DFT results

| crystal | symmetry | case | functional | remark | result |
|---|---|---|---|---|---|
| TiTaAl6 | Cmmm | (010) in-plane biaxial strain of +3%, no out-of-plane cell relaxation | LAK | - | density of states within about 0.2 eV of the Fermi level 0.304 states/eV per atom |
| CuSnO2 | P4mm | +3% uniaxial strain along [100] | DFT (PBE) | - | density of states within about 0.2 eV of the Fermi level 0.461 states/eV per atom; mean Fermi velocity 3.275 10⁵ m/s |
| Zr3Se4Te2 | P-3m1 | - | PBE+D3(BJ) | - | density of states within about 0.2 eV of the Fermi level 0.241 states/eV per atom |
| Ti2S2SeTe | - | two-dimensional structure | DFT (PBE) | doubtful | density of states within about 0.2 eV of the Fermi level 0.319 states/eV per atom |
| Sr2CuO2I2 | I4/mmm | - | PBE+D3(BJ) | doubtful | density of states within about 0.2 eV of the Fermi level 0.150 states/eV per atom |
| Hf4AlSiC2 | Pm | at 20 GPa | DFT-LDA | - | density of states within about 0.2 eV of the Fermi level 0.258 states/eV per atom |
| GeVCSn | R3m | - | DFT-LDA | - | density of states within about 0.2 eV of the Fermi level 0.603 states/eV per atom; mean Fermi velocity 5.058 10⁵ m/s |
| MgZnGeSb2 | P-6m2 | at 1.5 GPa | WC | - | density of states within about 0.2 eV of the Fermi level 0.356 states/eV per atom |
| YAsSe2Te2 | P-6m2 | - | DFT (PBE) | doubtful | density of states within about 0.2 eV of the Fermi level 0.624 states/eV per atom |
| Ta3Al5 | Pmmm | +2% biaxial strain in the (001) plane, other dimensions held | DFT (PBEsol) | - | density of states within about 0.2 eV of the Fermi level 0.550 states/eV per atom |
| LaZn2Si2 | Imm2 | - | PBEsol+D3 | - | density of states within about 0.2 eV of the Fermi level 0.277 states/eV per atom |
| MnCoB4 | Pmm2 | - | r2SCAN meta-GGA | - | density of states within about 0.2 eV of the Fermi level 0.241 states/eV per atom |
| TaWSe4 | - | two-dimensional structure, biaxial in-plane strain ε = +1.5% | r2SCAN meta-GGA | - | density of states within about 0.2 eV of the Fermi level 0.448 states/eV per atom |
| NiAl2 | Immm | - | DFT-LDA | - | density of states within about 0.2 eV of the Fermi level 0.259 states/eV per atom; mean Fermi velocity 7.799 10⁵ m/s |
| Li2NaPb | Fm-3m | - | r2SCAN meta-GGA | - | density of states within about 0.2 eV of the Fermi level 0.416 states/eV per atom; mean Fermi velocity 6.605 10⁵ m/s |
| Ge5As3 | P4/mmm | P4/mmm order with 42% unlike pairs | DFT (PBE) | doubtful | density of states within about 0.2 eV of the Fermi level 0.537 states/eV per atom; energy relative to the Pm-3m order 32.22 meV/atom |
| IrCo5 | Cmmm | -2% uniaxial strain along [100] | DFT (PBEsol) | - | density of states within about 0.2 eV of the Fermi level 1.428 states/eV per atom; spin polarisation near the Fermi level -28.13 %; largest spin moment on one atom 1.530 μB; energy relative to the unstrained cell 2.630 meV/atom; uniaxial stress, positive in tension -3.823 GPa |
| Sn2CGe | P-4m2 | - | PBE+D3 | - | density of states within about 0.2 eV of the Fermi level 0.186 states/eV per atom; mean Fermi velocity 3.724 10⁵ m/s |
| La2NiSiO6 | P4/mmm | at 3 GPa | DFT (PBEsol) | not the ground state | density of states within about 0.2 eV of the Fermi level 0.154 states/eV per atom; spin polarisation near the Fermi level -57.95 %; largest spin moment on one atom 0.410 μB |
| FeVS2Se2 | P-6m2 | - | DFT-LDA | - | density of states within about 0.2 eV of the Fermi level 0.776 states/eV per atom; spin polarisation near the Fermi level -5.63 %; largest spin moment on one atom 1.687 μB |
| CsRb | P4/mmm | (001) biaxial strain, ε = -3.6% | AM05 | - | density of states within about 0.2 eV of the Fermi level 1.002 states/eV per atom; mean Fermi velocity 4.797 10⁵ m/s |
| hcp Mg | - | - | r2SCAN meta-GGA | - | density of states within about 0.2 eV of the Fermi level 0.386 states/eV per atom; Drude plasma energy (mean over directions) 7.405 eV; Drude plasma energy (in the basal plane) 7.187 eV; Drude plasma energy (along c) 7.823 eV; resistivity times mean free path, ρλ (mean over directions) 10.46 10⁻¹⁶ Ω m²; resistivity times mean free path, ρλ (in the basal plane) 10.90 10⁻¹⁶ Ω m² |
| GaAl2 | C2/c | at 12 GPa | DFT (PBEsol) | - | density of states within about 0.2 eV of the Fermi level 0.351 states/eV per atom |
| ScRuPd | Imma | - | rSCAN | - | density of states within about 0.2 eV of the Fermi level 0.707 states/eV per atom |
| FeCoPd2 | F-43m | - | r2SCAN meta-GGA | - | density of states within about 0.2 eV of the Fermi level 0.937 states/eV per atom; mean Fermi velocity 3.034 10⁵ m/s; spin polarisation near the Fermi level -73.75 %; largest spin moment on one atom 3.297 μB |
| TaNb2C3 | R32 | [0001] axis strained uniaxially by +1.5% | DFT (PBEsol) | - | density of states within about 0.2 eV of the Fermi level 0.802 states/eV per atom; energy relative to the unstrained cell 5.361 meV/atom; uniaxial stress, positive in tension 10.15 GPa |
| ZrRuGe2Si2 | C2 | - | DFT (PBE) | doubtful | density of states within about 0.2 eV of the Fermi level 0.286 states/eV per atom |
| TiSi | Cmmm | (001) biaxial strain, ε = +3% | r2SCAN meta-GGA | - | density of states within about 0.2 eV of the Fermi level 0.571 states/eV per atom; mean in-plane stress, positive in tension 5.664 GPa |
| γ′-TaCo3 | - | - | r2SCAN meta-GGA | - | density of states within about 0.2 eV of the Fermi level 0.706 states/eV per atom; mean Fermi velocity 3.024 10⁵ m/s |
| Mn2OSe | R-3m | at 15 GPa | DFT (PBE) | - | density of states within about 0.2 eV of the Fermi level 0.527 states/eV per atom; mean Fermi velocity 3.401 10⁵ m/s; spin polarisation near the Fermi level -28.36 %; largest spin moment on one atom 3.459 μB |
| AgAuCu2Sn4 | P3m1 | on the lattice of CoAuCu2Sn4 | WC | - | density of states within about 0.2 eV of the Fermi level 0.344 states/eV per atom |
| Ga3NAs2 | Imm2 | - | DFT (PBEsol) | - | density of states within about 0.2 eV of the Fermi level 0.038 states/eV per atom; shear modulus (Hill average) 51.99 GPa; Young's modulus (Hill average) 130.8 GPa |